Relaxed structures from a DFT study of W on Hf's site near the interface of amorphous HfO2 on monolayer WSe2

They can include metastable forms and reference structures, such as a clean host or a free molecule. Learned potentials proposed many of the starting structures, and made any amorphous part.

A periodic cell (H16Hf99O208Se64W33, charge +2), relaxed in HSE06+D3(BJ):
420
Lattice="13.1978 11.4296 0 -13.1978 11.4296 0 0 0 20.1295" pbc="T T T"
Se -4.551 6.407 1.54
Se -6.212 14.953 1.542
Se -4.541 17.84 1.547
Se -2.871 3.517 1.555
Se 0.395 3.522 1.584
Se 3.659 3.504 1.61
Se -1.237 6.386 1.568
Se 2.03 6.397 1.606
Se 5.298 6.39 1.573
Se -9.552 9.282 1.627
Se -6.197 9.272 1.572
Se -2.881 9.258 1.577
Se 0.398 9.251 1.603
Se 3.656 9.288 1.626
Se 7.013 9.274 1.58
Se 10.32 9.256 1.581
Se -11.172 12.089 1.626
Se -7.88 12.125 1.609
Se -4.529 12.1 1.552
Se -1.232 12.106 1.603
Se 2.027 12.09 1.637
Se 5.322 12.12 1.624
Se 8.663 12.098 1.56
Se 11.961 12.099 1.593
Se -2.862 14.949 1.561
Se 3.657 14.926 1.625
Se 6.978 14.948 1.552
Se 0.395 14.952 1.602
Se -1.229 17.81 1.588
Se 2.023 17.822 1.619
Se 5.287 17.814 1.579
Se 0.397 20.673 1.607
W -1.256 2.575 3.24
W -6.205 5.439 3.18
W -2.899 5.433 3.194
W 0.377 5.429 3.238
W 3.668 5.421 3.236
W -7.869 8.318 3.206
W -4.547 8.306 3.203
W -1.255 8.283 3.236
W 5.336 8.317 3.208
W 8.657 8.308 3.214
W -6.185 11.175 3.217
W -2.898 11.157 3.233
W 7.014 11.172 3.232
W 10.302 11.156 3.237
W -7.854 14.034 3.238
W -4.538 14.011 3.189
W 8.658 14.012 3.195
W 3.663 16.85 3.245
W -6.201 16.869 3.177
W -2.896 16.861 3.204
W -1.254 19.712 3.245
W 2.022 2.566 3.266
W 2.037 8.298 3.266
W -12.812 11.141 3.275
W 0.386 11.14 3.283
W -9.515 11.161 3.282
W 3.684 11.159 3.293
W -1.256 14.005 3.255
W 2.019 13.992 3.281
W 5.343 14.03 3.253
W 0.378 16.855 3.26
W 2.035 19.727 3.274
Se -4.557 6.387 4.828
Se 5.351 6.394 4.82
Se -6.161 14.983 4.832
Se 7.037 14.987 4.841
Se -4.557 17.813 4.833
Se 5.347 17.829 4.819
Se -2.917 3.545 4.864
Se 0.369 3.539 4.903
Se 3.675 3.528 4.894
Se -1.279 6.377 4.885
Se 2.019 6.375 4.886
Se -9.489 9.241 4.914
Se -2.911 9.243 4.881
Se 0.376 9.224 4.92
Se 3.707 9.231 4.913
Se 10.292 9.247 4.891
Se -6.2 9.257 4.854
Se 7 9.251 4.865
Se -11.167 12.098 4.933
Se -7.815 12.138 4.901
Se -4.544 12.127 4.87
Se -1.272 12.104 4.916
Se 2.029 12.093 4.946
Se 5.381 12.134 4.918
Se 8.66 12.129 4.878
Se 11.931 12.11 4.908
Se -2.924 14.972 4.87
Se 0.369 14.963 4.924
Se 3.671 14.958 4.904
Se -1.28 17.808 4.901
Se 2.02 17.81 4.901
Se 0.378 20.662 4.923
H -7.375 6.643 7.036
H 5.945 6.65 7.031
H 2.88 5.877 7.115
H 2.863 17.189 7.109
H -4.729 7.047 7.31
O 5.42 14.82 7.255
O -7.731 14.894 7.261
H -4.674 18.439 7.308
H 0.405 0.362 7.501
H 0.41 11.744 7.609
O 1.003 2.131 7.739
O 3.548 6.165 7.745
O 3.54 17.52 7.708
O 0.155 22.308 7.696
O -2.177 2.447 7.833
O 0.223 10.813 7.806
O 0.951 13.471 7.804
O -2.215 13.976 7.79
O -7.067 6.296 7.883
O 6.17 6.342 7.918
O -4.817 7.716 7.998
O 8.433 7.677 7.997
Hf -7.221 13.158 8.05
Hf 5.953 13.145 8.07
O -10.369 9.378 8.188
O 3.101 9.602 8.198
O -9.156 12.408 8.25
O 4.028 12.269 8.388
O 7.903 12.698 8.422
O -5.221 12.758 8.413
O -0.06 5.058 8.473
O -0.062 16.456 8.514
O 1.055 19.103 8.545
Hf -0.472 3.178 8.576
O 1.112 7.735 8.583
Hf -0.509 14.589 8.614
Hf 5.031 4.711 8.729
Hf 4.993 16.132 8.713
O -1.287 8.609 8.906
O -7.168 11.14 8.909
O -1.239 20.073 8.894
O -2.523 6.378 8.994
O 5.928 11.073 8.971
O -2.481 17.818 9.034
Hf 2.378 13.335 9.13
Hf -10.761 13.35 9.057
O 3.177 15.199 9.12
Hf 2.996 18.945 9.118
Hf 0.663 21.088 9.086
O 3.207 3.866 9.198
Hf 3.064 7.562 9.192
Hf 0.5 9.594 9.248
Hf -3.234 8.231 9.329
O -8.197 8.51 9.341
Hf -9.121 10.487 9.26
Hf -3.3 13.421 9.271
Hf -3.154 19.68 9.282
W 4.11 10.518 9.362
Hf 9.958 13.422 9.362
Hf -0.485 6.682 9.512
Hf 6.935 7.377 9.54
Hf -6.388 7.471 9.479
O 4.97 8.812 9.524
O -4.387 15.139 9.597
O 8.788 15.138 9.591
Hf -0.434 18.116 9.561
O -3.353 11.17 9.661
O 9.857 11.181 9.738
O -7.36 14.302 9.677
O 5.829 14.313 9.676
O 8.117 9.165 9.832
O -11.068 11.434 9.778
O -5.101 9.172 9.869
Hf -5.406 11.21 9.866
Hf 7.826 11.193 9.869
O 2.246 11.388 9.903
O 4.434 6.348 10.097
O 0.819 2.873 10.206
O -1.473 12.758 10.195
O 0.861 14.317 10.241
O -6.594 16.787 10.208
O 6.486 16.901 10.168
O 4.073 17.424 10.213
O -1.502 1.299 10.335
O -1.884 3.62 10.281
O -1.84 15.083 10.327
Hf -3.26 5.158 10.575
O 1.906 6.244 10.602
O 2.26 9.06 10.591
Hf -3.242 16.582 10.586
O 1.658 17.686 10.608
O 2.249 20.493 10.612
O -4.369 7.019 10.728
O -4.413 18.424 10.667
O -0.134 22.008 10.902
O -0.195 10.598 10.976
Hf -5.882 14.747 11.015
Hf 7.307 14.75 11.01
Hf 2.386 15.795 11.014
Hf 2.323 4.26 11.062
O -0.011 7.999 11.13
O -4.801 12.847 11.052
O 8.365 12.856 11.052
O -10.018 13.581 11.115
O 3.207 13.62 11.144
O -2.694 8.978 11.226
O -0.075 19.443 11.195
O -2.708 20.378 11.202
O -1.591 6.081 11.326
O -8.894 10.774 11.323
O 4.344 10.777 11.258
Hf -2.116 11.16 11.311
Hf 11.166 11.052 11.391
O -1.633 17.5 11.402
O -6.801 7.827 11.585
O 6.461 7.82 11.581
O -6.118 10.485 11.693
O 7.08 10.484 11.669
Hf -0.596 2.584 11.801
Hf -11.496 11.002 11.801
Hf -0.564 14.094 11.796
Hf 5.303 6.059 11.918
Hf 1.632 10.983 11.908
Hf 5.226 17.489 11.903
O -4.349 4.353 12.089
Hf 1.775 7.71 12.136
Hf 8.488 8.733 12.07
Hf -4.748 8.752 12.092
O -4.34 15.77 12.101
Hf 1.72 19.181 12.119
O 3.793 4.742 12.305
O -6.889 13.315 12.278
O 6.288 13.333 12.278
O 0.819 4.197 12.362
O 3.866 7.836 12.436
Hf -8.795 12.708 12.4
O 0.892 15.66 12.38
O 3.76 16.119 12.416
O 3.823 19.238 12.432
Hf 4.378 12.774 12.454
O 6.346 15.873 12.501
O 0.764 1.236 12.626
Hf -1.483 7.655 12.638
Hf 5.34 9.346 12.601
Hf -7.919 9.37 12.596
O -1.97 12.73 12.643
O -6.864 15.831 12.558
O 0.734 12.662 12.693
Hf -1.481 19.058 12.673
O 11.275 12.612 12.795
O 9.371 10.643 12.874
O -3.812 10.655 12.88
Hf -5.546 11.944 13.136
Hf 7.633 11.946 13.109
O 1.393 9.442 13.175
O 1.368 20.943 13.153
O -1.494 3.687 13.274
O -10.249 11.616 13.319
O 2.954 11.603 13.317
O -1.376 15.129 13.359
O 0.449 6.965 13.481
O -3.446 8.089 13.546
O -3.437 19.445 13.492
O -7.607 11.292 13.605
O 5.586 11.283 13.581
O 0.46 18.512 13.588
O -1.292 20.962 13.634
O -6.061 8.941 13.709
O 7.184 8.93 13.685
O -1.203 9.421 13.759
O -4.602 13.666 13.782
O 8.551 13.685 13.752
O -9.505 13.933 13.932
Hf -5.313 15.639 13.94
Hf 7.846 15.662 13.92
O 5.3 6.329 14.043
O 3.693 13.908 14.011
Hf -0.07 5.006 14.081
O -5.23 6.23 14.124
O -1.808 6.2 14.1
O -5.178 17.635 14.12
O 5.212 17.732 14.068
Hf -2.63 13.817 14.244
Hf 0.071 16.471 14.163
O -1.722 17.609 14.169
Hf -2.69 2.386 14.267
Hf 4.351 4.355 14.405
Hf -11.32 12.985 14.436
Hf 1.87 12.962 14.493
Hf 4.263 15.806 14.464
O 2.796 5.604 14.577
O -8.413 9.004 14.618
O 4.872 8.989 14.611
O 2.658 17.033 14.614
O 0.622 3.09 14.79
Hf -2.889 9.955 14.804
Hf 10.248 10.037 14.795
O 0.7 14.55 14.87
Hf 0.352 20.884 15.019
O -3.597 4.26 15.129
Hf 6.696 7.544 15.104
Hf -6.596 7.552 15.092
O -5.54 11.436 15.125
O 7.671 11.366 15.084
O -2.71 11.997 15.134
O -6.911 15.31 15.098
O 6.232 15.301 15.059
O -3.579 15.659 15.15
Hf -3.47 6.485 15.19
Hf 0.395 9.343 15.161
Hf -3.412 17.904 15.176
Hf 3.579 7.291 15.266
O 10.165 12.083 15.317
Hf 3.463 18.735 15.27
O -11.958 11.263 15.414
O 1.234 11.245 15.452
Hf 5.635 10.739 15.551
Hf -7.596 10.767 15.563
O 2.226 8.662 15.768
O 2.008 20.02 15.784
O -3.001 19.776 15.928
O -2.961 8.288 16.015
O 11.952 10.358 15.974
O -1.728 2.584 16.108
O -0.102 5.146 16.079
O -1.704 14.025 16.117
O -1.225 10.182 16.162
O -0.045 16.606 16.186
O 2.267 2.101 16.439
O -8.043 7.112 16.409
O 5.263 7.09 16.417
O 4.247 3.964 16.494
O -5.27 6.939 16.45
O 2.302 13.499 16.491
O 4.224 15.416 16.545
O -5.197 18.289 16.458
O -0.015 7.853 16.645
O -6.592 9.39 16.625
O 6.695 9.369 16.59
O 6.084 12.568 16.637
O -7.152 12.567 16.689
O -9.208 11.105 16.807
O 4.04 11.079 16.81
O 8.133 14.277 16.849
Hf 0.215 3.216 16.867
Hf 8.315 12.2 16.919
O -5.083 14.28 16.913
Hf 0.228 14.643 16.937
O -0.364 19.453 16.9
O -3.64 10.622 16.969
Hf -4.966 12.197 17.007
O -3.111 5.819 17.133
O 3.025 6.58 17.078
O 9.636 10.583 17.141
Hf -1.785 11.989 17.065
Hf 11.384 11.998 17.149
Hf -7.002 14.843 17.097
Hf 6.198 14.798 17.051
O -2.974 17.232 17.091
O 2.914 18.036 17.084
Hf -3.11 3.724 17.3
Hf -3.114 15.126 17.276
Hf -11.271 11.603 17.393
Hf 1.951 11.571 17.42
O 0.071 1.197 17.581
O 0.078 12.598 17.585
Hf -0.75 6.184 17.82
Hf 1.767 7.998 17.823
Hf -2.37 20.309 17.805
Hf -2.628 8.977 17.898
O -3.252 13.054 17.934
Hf -0.841 17.53 17.946
Hf 1.632 19.445 17.852
O 9.955 13.105 18.005
O 6.44 16.57 17.996
Hf 3.196 3.151 18.051
O -1.294 4.149 18.124
Hf 3.215 14.528 18.103
O -6.72 16.575 18.06
Hf 4.784 6.482 18.248
O -1.306 15.499 18.189
Hf 4.684 17.893 18.226
O 1.409 3.813 18.304
Hf -5.09 6.395 18.311
O 1.389 9.929 18.268
Hf -4.993 17.874 18.345
O 1.374 21.402 18.294
Hf 5.101 11.924 18.421
Hf -8.163 11.96 18.442
O 1.418 15.162 18.4
O 7.329 11.48 18.526
O 8.884 8.385 18.609
Hf -6.266 9.404 18.604
Hf 7.103 9.435 18.553
O -5.918 11.447 18.593
O 5.236 14.002 18.647
O -4.426 8.395 18.681
O 11.764 10.527 18.684
O -7.998 14.026 18.663
O -1.839 7.494 18.816
O -1.66 10.622 18.758
O 3.132 12.543 18.795
O -10.118 12.601 18.765
O 0.828 6.627 18.859
O -6.805 7.459 18.925
O 6.501 7.497 18.923
O 3.668 8.084 18.949
O -4.179 16.004 18.944
O 0.784 18.046 18.908
H -0.487 21.839 18.875
O -4.246 4.552 18.951
O -1.975 18.795 18.955
O 3.556 19.49 18.951
O 3.64 4.975 19.134
H -0.752 10.48 19.056
H 2.73 5.308 19.232
H -9.17 8.893 19.192
H 4.171 8.914 19.167
O -8.035 10.111 19.189
O 5.289 10.093 19.171
O 3.609 16.385 19.154
H 2.69 16.687 19.273
H -4.702 15.441 19.522
H 8.45 15.403 19.534

A periodic cell (H16Hf99O208Se64W33, charge +1, net moment 1 μB), relaxed in HSE06+D3(BJ):
420
Lattice="13.1978 11.4296 0 -13.1978 11.4296 0 0 0 20.1295" pbc="T T T"
Se -4.549 6.41 1.543
Se -6.214 14.956 1.546
Se -4.543 17.842 1.548
Se -2.868 3.521 1.557
Se 0.397 3.525 1.589
Se 3.659 3.506 1.615
Se -1.236 6.389 1.572
Se 2.03 6.399 1.608
Se 5.296 6.393 1.576
Se -9.551 9.284 1.628
Se -6.196 9.274 1.576
Se -2.881 9.261 1.579
Se 0.398 9.253 1.604
Se 3.655 9.29 1.625
Se 7.013 9.276 1.579
Se 10.32 9.259 1.581
Se -11.172 12.093 1.629
Se -7.88 12.128 1.614
Se -4.531 12.104 1.556
Se -1.233 12.108 1.603
Se 2.026 12.092 1.635
Se 5.321 12.123 1.62
Se 8.666 12.1 1.559
Se 11.962 12.103 1.596
Se 3.658 14.93 1.622
Se -2.865 14.952 1.563
Se 0.394 14.955 1.599
Se 6.979 14.952 1.551
Se -1.231 17.814 1.586
Se 2.024 17.826 1.617
Se 5.288 17.817 1.579
Se 0.397 20.677 1.608
W -1.255 2.578 3.243
W -6.204 5.442 3.181
W -2.899 5.435 3.197
W 0.379 5.433 3.242
W 3.666 5.425 3.239
W -7.869 8.32 3.208
W -4.546 8.309 3.207
W -1.255 8.286 3.238
W 5.335 8.322 3.209
W 8.656 8.31 3.215
W -6.186 11.177 3.221
W -2.898 11.16 3.236
W 7.014 11.174 3.229
W 10.302 11.159 3.237
W -7.854 14.037 3.243
W -4.54 14.015 3.194
W 5.343 14.033 3.25
W 8.659 14.015 3.194
W -6.202 16.872 3.18
W -2.897 16.864 3.205
W 3.663 16.852 3.244
W -1.254 19.715 3.245
W 2.023 2.569 3.271
W 2.037 8.3 3.268
W -12.812 11.144 3.278
W 0.386 11.143 3.282
W -9.516 11.163 3.285
W 3.684 11.162 3.291
W -1.256 14.008 3.253
W 2.02 13.995 3.278
W 0.377 16.859 3.256
W 2.035 19.73 3.274
Se -4.557 6.389 4.831
Se 5.348 6.4 4.819
Se -6.163 14.988 4.839
Se 7.037 14.988 4.84
Se -4.558 17.817 4.836
Se 5.346 17.829 4.819
Se -2.918 3.547 4.866
Se 0.37 3.543 4.907
Se 3.675 3.532 4.9
Se -1.278 6.38 4.888
Se 2.021 6.38 4.894
Se -9.49 9.242 4.916
Se -2.91 9.247 4.884
Se 0.378 9.228 4.921
Se 3.707 9.237 4.915
Se 10.291 9.25 4.891
Se -6.201 9.258 4.857
Se 7 9.256 4.865
Se -11.168 12.1 4.938
Se -7.817 12.139 4.904
Se -4.544 12.13 4.874
Se -1.271 12.108 4.916
Se 2.03 12.097 4.944
Se 5.382 12.136 4.914
Se 8.658 12.131 4.877
Se 11.93 12.113 4.911
Se -2.923 14.976 4.872
Se 0.37 14.967 4.92
Se 3.672 14.959 4.903
Se -1.28 17.81 4.9
Se 2.019 17.81 4.899
Se 0.378 20.664 4.924
H 5.903 6.591 7.018
H -7.366 6.673 7.04
H 2.864 17.193 7.109
H 2.815 5.772 7.236
O 5.432 14.853 7.249
H -4.712 7.077 7.312
O -7.738 14.881 7.276
H -4.762 18.435 7.337
H 0.385 0.355 7.525
H 0.409 11.771 7.562
O 0.202 10.841 7.741
O 3.544 17.54 7.696
O 0.132 22.299 7.707
O 0.992 2.134 7.753
O -2.182 2.472 7.828
O 3.54 6.124 7.762
O 0.945 13.494 7.782
O -2.231 13.964 7.795
O -7.056 6.321 7.883
O 6.172 6.283 7.892
O -4.801 7.748 7.997
O 8.357 7.697 8.002
Hf -7.229 13.148 8.066
Hf 5.987 13.173 8.075
O -10.374 9.374 8.187
O 2.937 9.519 8.272
O 4.028 12.317 8.316
O -9.169 12.398 8.256
O 7.949 12.745 8.427
O -5.227 12.76 8.423
O -0.064 5.065 8.494
O -0.107 16.462 8.498
O 1.034 19.106 8.544
Hf -0.482 3.19 8.595
O 1.107 7.708 8.591
Hf -0.522 14.586 8.609
Hf 5.029 4.7 8.75
Hf 4.997 16.15 8.704
O -1.253 8.636 8.914
O -7.175 11.136 8.926
O -1.278 20.057 8.898
O -2.517 6.405 9.001
O 5.963 11.188 8.989
O -2.531 17.81 9.012
Hf -10.77 13.345 9.069
Hf 2.379 13.345 9.104
O 3.176 15.215 9.096
Hf 2.978 18.948 9.117
Hf 0.629 21.077 9.103
O 3.2 3.861 9.219
Hf 3.091 7.595 9.164
Hf 0.622 9.632 9.164
Hf -3.204 8.263 9.325
O 5.003 8.771 9.31
Hf -9.132 10.48 9.268
W 4.091 10.587 9.305
Hf -3.289 13.438 9.305
Hf 9.94 13.433 9.345
Hf -3.216 19.666 9.287
O -8.203 8.51 9.353
Hf -0.48 6.713 9.523
Hf -6.371 7.489 9.484
Hf 6.778 7.457 9.501
Hf -0.475 18.12 9.548
O -4.413 15.144 9.6
O 8.777 15.152 9.592
O -3.341 11.194 9.678
O 9.85 11.192 9.725
O -7.38 14.279 9.695
O 5.835 14.348 9.674
O 8.077 9.181 9.825
O -11.085 11.429 9.786
O -5.084 9.194 9.874
Hf -5.403 11.224 9.874
Hf 7.81 11.209 9.878
O 2.214 11.402 9.874
O 4.5 6.415 10.085
O 0.811 2.871 10.223
O -1.426 12.757 10.182
O 0.861 14.343 10.22
O -6.616 16.771 10.226
O 6.479 16.934 10.171
O 4.053 17.419 10.213
O -1.511 1.312 10.328
O -1.893 3.632 10.287
O -1.885 15.064 10.324
Hf -3.272 5.177 10.572
O 1.94 6.224 10.627
Hf -3.283 16.598 10.575
O 1.643 17.689 10.599
O 2.237 20.493 10.608
O -4.379 7.036 10.718
O 2.234 9.046 10.666
O -4.422 18.448 10.692
O -0.162 10.562 10.931
O -0.154 22.012 10.909
Hf 7.309 14.745 11.019
Hf -5.905 14.76 11.023
Hf 2.392 15.803 10.993
Hf 2.308 4.255 11.076
O -4.819 12.858 11.062
O 8.372 12.869 11.067
O -10.03 13.563 11.125
O 3.218 13.627 11.113
O -0.017 7.943 11.171
O -2.684 8.98 11.231
O -0.086 19.45 11.183
O -2.726 20.393 11.198
O -8.903 10.77 11.332
O 4.351 10.761 11.263
Hf -2.063 11.143 11.289
O -1.626 6.072 11.355
Hf 11.139 11.065 11.375
O -1.646 17.504 11.372
O -6.802 7.839 11.589
O 6.432 7.848 11.575
O -6.127 10.491 11.696
O 7.092 10.489 11.686
Hf -0.616 2.589 11.804
Hf -11.514 11.005 11.81
Hf -0.546 14.079 11.782
Hf 5.31 6.066 11.921
Hf 1.655 10.919 11.888
Hf 5.222 17.496 11.893
O -4.358 4.363 12.09
Hf 8.47 8.729 12.06
Hf -4.741 8.763 12.092
O -4.355 15.77 12.106
Hf 1.711 19.179 12.112
Hf 1.779 7.675 12.15
O 3.802 4.742 12.293
O -6.899 13.322 12.3
O 6.28 13.325 12.271
O 0.807 4.196 12.381
Hf -8.803 12.701 12.406
Hf 4.374 12.735 12.408
O 0.897 15.654 12.368
O 3.758 16.124 12.406
O 3.816 19.237 12.432
O 3.87 7.825 12.468
O 6.335 15.872 12.504
O 0.751 1.238 12.637
Hf -7.92 9.371 12.596
Hf 5.322 9.361 12.603
O -1.963 12.713 12.625
O -6.875 15.832 12.586
Hf -1.478 7.638 12.653
O 0.743 12.642 12.663
Hf -1.493 19.059 12.656
O 11.264 12.617 12.794
O -3.82 10.648 12.885
O 9.377 10.654 12.882
Hf -5.55 11.944 13.136
Hf 7.631 11.947 13.117
O 1.387 9.416 13.201
O 1.357 20.936 13.153
O -1.505 3.684 13.29
O -10.259 11.612 13.327
O 2.952 11.581 13.309
O -1.379 15.119 13.337
O 0.442 6.961 13.527
O -3.449 8.083 13.55
O -3.44 19.457 13.495
O -7.614 11.289 13.61
O 5.59 11.287 13.594
O 0.453 18.493 13.569
O -6.057 8.947 13.713
O 7.181 8.926 13.689
O -1.287 20.942 13.651
O -1.208 9.425 13.758
O -4.594 13.66 13.787
O 8.548 13.689 13.759
O -9.515 13.933 13.934
Hf -5.307 15.633 13.946
Hf 7.845 15.666 13.918
O 3.688 13.891 13.979
Hf -0.08 5 14.099
O -5.232 6.231 14.125
O -1.813 6.19 14.125
O 5.311 6.329 14.056
Hf 0.063 16.458 14.137
O -5.175 17.633 14.12
O -1.733 17.602 14.146
O 5.214 17.73 14.064
Hf -2.622 13.803 14.226
Hf -2.695 2.38 14.275
Hf 4.366 4.351 14.394
Hf -11.329 12.983 14.44
Hf 4.269 15.781 14.436
Hf 1.868 12.945 14.461
O 2.812 5.599 14.575
O -8.409 8.998 14.619
O 4.87 8.994 14.626
O 2.671 17.012 14.612
O 0.612 3.084 14.807
Hf -2.891 9.947 14.794
Hf 10.249 10.026 14.782
O 0.694 14.535 14.846
Hf 0.346 20.871 15.033
O -3.606 4.258 15.143
Hf 6.697 7.545 15.103
Hf -6.598 7.552 15.084
O -5.547 11.444 15.13
O 7.673 11.367 15.094
O -2.693 11.986 15.122
O -6.904 15.303 15.109
O 6.235 15.29 15.057
O -3.572 15.655 15.15
Hf -3.477 6.484 15.197
Hf 0.398 9.33 15.156
Hf -3.411 17.905 15.168
Hf 3.585 7.291 15.264
O 10.167 12.073 15.326
Hf 3.47 18.716 15.26
O 1.229 11.237 15.444
O -11.965 11.258 15.422
Hf 5.638 10.736 15.555
Hf -7.598 10.765 15.564
O 2.228 8.657 15.78
O 2.019 20.008 15.772
O -3.01 19.775 15.931
O -2.966 8.285 16.016
O 11.941 10.347 15.988
O -1.734 2.582 16.12
O -0.098 5.141 16.099
O -1.702 14.018 16.104
O -1.229 10.166 16.172
O -0.046 16.597 16.163
O 2.264 2.095 16.446
O -8.039 7.112 16.409
O 5.264 7.1 16.424
O 4.249 3.957 16.494
O -5.277 6.942 16.451
O 2.294 13.494 16.475
O 4.226 15.401 16.53
O -5.198 18.281 16.459
O -6.592 9.393 16.629
O 6.704 9.371 16.598
O 6.083 12.567 16.645
O -0.015 7.843 16.657
O -7.156 12.566 16.697
O -9.209 11.101 16.811
O 4.039 11.078 16.812
Hf 0.209 3.211 16.881
Hf 8.312 12.196 16.931
O -5.084 14.279 16.92
O 8.131 14.272 16.863
Hf 0.234 14.632 16.911
O -0.346 19.45 16.869
O -3.643 10.624 16.97
Hf -4.968 12.197 17.011
Hf 6.194 14.794 17.049
O -3.124 5.82 17.147
O 3.027 6.576 17.08
Hf -1.783 11.984 17.054
Hf -7.003 14.839 17.103
O -2.966 17.232 17.083
O 2.92 18.025 17.08
O 9.627 10.586 17.172
Hf 11.378 11.993 17.157
Hf -3.116 3.722 17.308
Hf -3.109 15.125 17.262
Hf -11.275 11.599 17.395
Hf 1.951 11.565 17.405
O 0.067 1.191 17.591
O 0.078 12.594 17.578
Hf -0.747 6.185 17.831
Hf 1.769 7.995 17.824
Hf 1.641 19.437 17.839
Hf -2.376 20.312 17.802
Hf -2.62 8.981 17.891
O -3.247 13.054 17.924
Hf -0.836 17.524 17.92
Hf 3.196 3.146 18.049
O 9.955 13.104 18.017
O 6.441 16.567 17.994
O -1.3 4.149 18.136
Hf 3.211 14.524 18.084
O -6.723 16.572 18.068
Hf 4.782 6.481 18.248
O -1.301 15.497 18.174
Hf 4.689 17.888 18.221
O 1.408 3.802 18.318
Hf -5.086 6.395 18.307
O 1.395 9.928 18.27
Hf -4.997 17.87 18.343
O 1.376 21.393 18.289
Hf 5.096 11.923 18.424
Hf -8.167 11.955 18.445
O 1.418 15.167 18.377
O 7.322 11.482 18.54
O 8.886 8.377 18.616
Hf -6.261 9.401 18.603
Hf 7.106 9.435 18.557
O -5.917 11.446 18.6
O 5.229 14.001 18.647
O -4.423 8.395 18.678
O 11.767 10.52 18.692
O -8.002 14.022 18.671
O -1.838 7.5 18.822
O -1.662 10.627 18.76
O 3.125 12.543 18.787
O -10.12 12.595 18.77
O 0.832 6.623 18.868
O -6.802 7.457 18.928
O 6.501 7.496 18.927
O -4.171 16.005 18.938
O 0.785 18.041 18.891
O -1.956 18.797 18.94
O 3.559 19.485 18.948
H -0.482 21.829 18.873
O -4.253 4.549 18.962
O 3.668 8.08 18.958
O 3.639 4.971 19.135
H -0.753 10.487 19.055
O 3.609 16.378 19.145
H 2.729 5.303 19.23
H -9.166 8.888 19.188
H 4.173 8.91 19.169
O -8.032 10.108 19.195
O 5.287 10.088 19.172
H 2.689 16.681 19.253
H -4.694 15.438 19.512
H 8.429 15.4 19.532
